{"formula": "surface reaction Ta(CH3O)5* + H* → Ta(CH3O)4* + CH3OH* on the Si-terminated TaSi2(10-12) surface", "xc": "RPBE//rev-vdW-DF2", "remark": "this method puts whole depositions too far uphill", "reaction energy (each species adsorbed separately) [eV]": -0.63}
{"formula": "TiSi2", "sg": "Fddd", "case": "free-standing 0.56 nm diameter [001] nanowire, with a the shortest axis and c the longest, 15 atoms per repeat, as Ti5Si10, 300 K, current along the wire", "xc": "r2SCAN meta-GGA", "remark": "not checked against measurements; partly reconstructed from the ideal cut; magnetic here, unlike the bulk, perhaps spuriously", "ballistic conductance (Fermi level shifted by -0.2 eV) [G₀]": 0.510, "ballistic conductance (Fermi level shifted by -0.1 eV) [G₀]": 0.317, "ballistic conductance (Fermi level shifted by +0.1 eV) [G₀]": 0.243, "ballistic conductance (Fermi level shifted by +0.2 eV) [G₀]": 0.347}
{"formula": "wet-etch reaction in which aqueous H2F3⁻ breaks the Si-Si bond of silicon modeled as a Si(SiH3)(OH)2-SiH3 cluster", "case": "with 3 extra explicit water molecules and 1 M etchant, via an associative route other than the lowest route identified", "xc": "r2SCAN-D4/SMD//B3LYP-D4", "remark": "this method missed its lab check", "Gibbs energy barrier at 25 °C (largest rise from the reactants or any minimum reached first) [kJ/mol]": 54.2}
{"formula": "a shorted capacitor of wurtzite Al0.67Sc0.33N (0001) between Pt(111) electrodes", "case": "8 cation planes thick, ordered alloy with zigzag chains of the rarer cation, fcc Pt strained to fit the film, abrupt single-domain model, with 1/3 H added for each outermost cation at its top interface, at the top electrode", "xc": "RPBE on r2SCAN+rVV10 geometries", "remark": "the same calculation in r2SCAN+rVV10 missed its lab check; includes any change in the interface's bonding", "change in the electron barrier on polarization switching (pointing away from the electrode minus toward it) [eV]": -0.12}
{"formula": "bare CoSi2(111) slab whose topmost trilayer is Si–Co–Si", "case": "C atom (bonded to F and 2 C; one of 2 alike) of intact adsorbed hexafluorobutadiene, at a coverage of 0.91/nm²", "xc": "r2SCAN ΔSCF on r2SCAN+rVV10 geometries", "remark": "its lab check passed, but had no case like this; at best metastable, as a reacted form is lower", "core-level C 1s binding energy (from the Fermi level, calibrated to one measured line) [eV]": 286.17}
{"formula": "methylated a-SiO2 representing SiOCH, with surface densities of 2.8 nm⁻² for Si-CH3 and 1.4 nm⁻² for OH", "case": "SiCl4 adsorbed, 1.45 nm² slab cell, gas phase at 10 Pa", "xc": "transition-state theory on ωB97M-V//r2SCAN+rVV10", "remark": "not checked against measurements; one patch of a glass that a learned potential made; the slab may have a lower form", "log10 of the equilibrium fractional coverage by the intact molecule, ignoring reactions (250 °C)": -7.7}
{"formula": "elementary step CH3O* + * → CH3* + O* on Al3Ta(110) with Al termination", "xc": "RPBE//rev-vdW-DF2", "remark": "not checked against measurements", "reaction energy (each species adsorbed separately) [eV]": -0.74}
{"formula": "indium(III) antimonide-I", "case": "P_In", "xc": "HSE06 hybrid DFT", "remark": "a charge may not be stable; a lower state may be missing; a further charge may be stable; this method missed its lab check", "highest stable charge [e]": 2}
{"formula": "organosilicate glass (SiCOH) with one methyl group to three Si (modelled as Si30C10O55H30)", "case": "one HF molecule, at one cell's bottleneck, centred 1.54 Å from the nearest atom of the undisturbed glass, closest contact H to O 2.21 Å, at the transition state", "xc": "r2SCAN+rVV10", "remark": "the glass is a bond-switching model", "harmonic wavenumber of the guest with the glass held still (highest mode) [cm-1]": 3930, "harmonic wavenumber of the guest with the glass held still (2nd highest mode) [cm-1]": 470, "harmonic wavenumber of the guest with the glass held still (3rd highest mode) [cm-1]": 240, "harmonic wavenumber of the guest with the glass held still (4th highest mode) [cm-1]": 140, "harmonic wavenumber of the guest with the glass held still (5th highest mode) [cm-1]": 110}
{"formula": "MgO", "sg": "Fm-3m", "case": "P on O's site, net spin 1 μB at charge +4 and 0 μB at charge +3", "xc": "DD-r2SCAN", "remark": "it has rearranged away from the named sites; one charge is never the lowest (negative U); an unsure charge correction", "mass-weighted displacement ΔQ between the charge states (+4/+3) [amu^½ Å]": 1.44, "largest displacement of an atom between the charge states (+4/+3) [Å]": 0.15}
{"formula": "the gas-phase ligand exchange NbF5 + SiH2I2 → NbF4I + SiH2FI", "xc": "transition-state theory with Eckart tunneling on PW6B95-D3(BJ)//ωB97X-D3(BJ)", "remark": "not checked against measurements", "log10 of the rate constant in cm³ molecule⁻¹ s⁻¹ (100 °C, high-pressure limit)": -21.0, "log10 of the rate constant in cm³ molecule⁻¹ s⁻¹ (200 °C, high-pressure limit)": -19.7, "log10 of the rate constant in cm³ molecule⁻¹ s⁻¹ (300 °C, high-pressure limit)": -18.8, "log10 of the rate constant in cm³ molecule⁻¹ s⁻¹ (400 °C, high-pressure limit)": -18.2}
{"formula": "wet-etch step in which aqueous F⁻ breaks the Si-Sn bond of the SiGeSn cluster model SiH2(OH)-SnH3", "case": "1 M etchant, +3 explicit H2O, direct reaction, no adduct formed", "xc": "ωB97M-V/C-PCM//B3LYP-D4", "remark": "this method missed its lab check; the change with temperature is unreliable; a lower path may exist", "log10 of the Eyring rate per bond in s⁻¹ (80 °C, 1 mol/L of etchant)": 5.7}
{"formula": "GaP (gallium(III) phosphide)", "sg": "F-43m", "case": "interstitial-type Frank partial dislocation, partial with b = 1/3⟨111⟩ bounding a (111) stacking fault, ξ ∥ ⟨110⟩, lowest-energy core of those found, dipole supercell with cores 19 Å apart", "xc": "HSE06 on r2SCAN geometries", "remark": "not checked against measurements; the cell has little or no gap, so it may not be converged; a split core, whose energy depends on the cell", "line energy (core, elastic and stacking fault parts, mean of the Ga and P cores) [eV/Å]": 1.088}
{"formula": "bare W(110)", "case": "ordered monolayer of the phosphonic acid C11H25O3P (R-PO(OH)2 → RPO3H* + ½ H2, R = undecyl), 4.04 molecules per nm², 2 per cell", "xc": "optB88-vdW on rev-vdW-DF2 geometries", "remark": "this kind of calculation missed its lab check; such changes were mostly too negative; noisy by about 0.05 eV", "change in work function on coating [eV]": -2.76}
{"formula": "the gas-phase oxidative addition PtCl2(CO) + Si2H6 → Pt(SiH3)2Cl2(CO)", "xc": "ωB97X-D3(BJ)", "activation entropy at 298 K and 1 bar (from separated reactants, singlet path) [J/(mol K)]": -170.9, "zero-point contribution to the activation enthalpy (from separated reactants, singlet path) [kJ/mol]": 3.9}
{"formula": "dissociative electron ionisation of an isolated CF molecule (products: C, F⁺, 2 e⁻)", "xc": "CCSD(T)//ωB97X-D3(BJ)", "remark": "not checked against measurements", "thermochemical threshold energy at 0 K [eV]": 22.93}
{"formula": "isolated Li⁰–Tl⁰ atom pair", "case": "lowest state found, E(AB) − E(A) − E(B)", "xc": "scalar-relativistic ωB97M-V", "remark": "not checked against measurements; lacks spin-orbit coupling, which matters here", "interaction energy (2.2 Å apart) [eV]": -0.081, "interaction energy (2.4 Å apart) [eV]": -0.540}
{"formula": "gaseous AlMe(AsH3)", "case": "name: (arsine)(methyl)aluminium", "xc": "binary-encounter-Bethe (BEB) theory on Hartree-Fock orbitals with an ωB97M-V threshold", "remark": "not checked against measurements", "peak total electron-impact ionization cross section [Å²]": 12.6, "electron energy at the peak of the ionization cross section [eV]": 55}
{"formula": "Re(0001) with 1.0×10¹⁴ Cl/cm² on its terrace", "case": "etch step *ReCl4 + *Cl → ReCl5(g) (the Re is an adatom, and takes Cl from the terrace), 1.05 nm² slab cell", "xc": "r2SCAN+rVV10", "remark": "not checked against measurements; a structure isn't fully relaxed", "reaction energy (to the adsorbed product in its lowest form found) [eV]": 0.73}
{"formula": "Cl-for-O substitution in amorphous Ga-Zn oxide with 5 Ga to every 1 Zn", "case": "in place of an O atom that had three Ga nearest neighbors at 1.83, 1.84 and 1.92 Å", "xc": "HSE06 (relaxed in HSE06)", "remark": "a learned potential made the glass; not checked against measurements; one site in one model; the ion has left its site, so it's more like an interstitial near a neutral vacancy", "transition level below conduction band (+1/-1) [eV]": -0.18}
{"formula": "free-standing (101) slab of polar orthorhombic (Pca21) HfO2 with 8 cation layers", "case": "polar along c, each face carrying 4 H2O per 36 Å² surface cell", "xc": "r2SCAN+rVV10", "remark": "not checked against measurements; it may have no barrier to the lower form; only metastable", "mean bond length in cation layer 7 (counted from the polarization's positive face) [Å]": 2.127, "mean bond length in cation layer 8 (counted from the polarization's positive face) [Å]": 2.123}
{"formula": "gaseous SnF(OH)3", "case": "name: fluorotrihydroxotin", "xc": "ωB97M-V without VV10//ωB97X-D3(BJ)", "dipole moment [D]": 1.38}
{"formula": "reaction Ru(C6H6)(chd)* → Ru(cyclo[CCHCHCHCHCH])(chd)* + H* on Ru(10-11)", "case": "chd: 1,3-cyclohexadiene", "xc": "rev-vdW-DF2", "remark": "this method missed its lab check", "activation barrier from the adsorbed reactant [eV]": 0.55, "energy of the transition state relative to the gas-phase reactant [eV]": -1.41}
{"formula": "gas-phase dissociative ionization e⁻ + AuMe2(PMe3) → AuMe2⁺ + PMe3 + 2 e⁻", "xc": "r2SCAN-D4//ωB97X-D3(BJ)", "remark": "not checked against measurements", "thermochemical threshold energy at 0 K [eV]": 8.62}
{"formula": "reaction NbF5* + SiH3* → NbF4* + SiH3F* on the Si-terminated NbSi2(10-12) surface", "xc": "optB88-vdW//rev-vdW-DF2", "remark": "the same calculation in rev-vdW-DF2 missed its lab check; the saddle is only one stage's, and another may be higher; a lower path, on which other bonds change too, may exist; DFT didn't follow the whole path", "activation barrier from the separately adsorbed reactants [eV]": 0.84}
{"formula": "pristine TiN(100)", "case": "reaction Si2Cl6 → Si(SiCl3)Cl2* + Cl*, 1.16 nm² slab cell, gas phase at 10 Pa", "xc": "transition-state theory on rev-vdW-DF2//r2SCAN+rVV10", "remark": "this method missed its lab check on sticking probabilities; a lower path may exist; an unconfirmed saddle; the adsorbed molecule has a nearly broken bond; with estimated vibrations", "log10 of the rate constant of the reaction from the adsorbed state in s⁻¹ (250 °C)": 10.1}
{"formula": "clean Si0.25Ge0.75(001)-2×1", "case": "reaction BH3(g) → BH2* + H* (dissociative adsorption) at the two atoms of one dimer (bare Si and bare Si), 2.51 nm² cell", "xc": "RPBE//r2SCAN+rVV10", "remark": "r2SCAN+rVV10 missed its lab check on barriers; one random arrangement of the alloy", "activation barrier (from the adsorbed state) [eV]": 0.09, "transition-state energy (relative to the separated reactants) [eV]": -1.51, "reverse barrier [eV]": 0.03}
{"formula": "gaseous RhCp(cod)", "case": "name: (1,5-cyclooctadiene)(cyclopentadienyl)rhodium", "xc": "ωB97M-V//ωB97X-D3(BJ)", "C 2p share of the orbital emptied by vertical ionization [%]": 69, "Rh 4d share of the orbital emptied by vertical ionization [%]": 24, "root-mean-square radius of the orbital emptied by vertical ionization [Å]": 2.2}
{"formula": "CH3C(C)N adsorbed on Co(0001)", "xc": "rev-vdW-DF2", "remark": "this method missed its lab check", "formation energy (against CH4(g), NH3(g) and H2(g)) [eV]": 3.30}
{"formula": "AlN (wurtzite), Mg content 4.17% and Sn content 4.17% of cation sites", "case": "cell and ions relaxed to zero stress, one Al44Mg2Sn2N48 SQS cell, single ferroelectric domain", "xc": "DFT (PBEsol)", "remark": "the same calculation in r2SCAN+rVV10 missed its lab check", "piezoelectric constant d33 [pm/V]": 6.5, "piezoelectric constant d31 [pm/V]": -2.7, "piezoelectric constant d15 [pm/V]": -3.5, "piezoelectric constant d33,f of a clamped film (along c) [pm/V]": 4.77}
{"formula": "anatase TiO2 (101) (bulk I41/amd, free-standing slab, 4 cation layers)", "case": "no adsorbates", "xc": "r2SCAN+rVV10", "remark": "not checked against measurements; the k-mesh can miss a band edge", "ionisation energy (mean of both faces) [eV]": 7.74, "electron affinity (mean of both faces) [eV]": 5.00, "theoretical band gap (counting any surface states) [eV]": 2.74}
{"formula": "AlN (wurtzite), Mg content 25% and Ta content 12.5% of cation sites", "case": "(0001) film, εxx = εyy = -3%, single SQS cell (Al30Mg12Ta6N48), single ferroelectric domain", "xc": "r2SCAN meta-GGA", "remark": "the same calculation in r2SCAN+rVV10 missed its lab check", "piezoelectric constant d33,f of a clamped film (along its normal) [pm/V]": 3.77}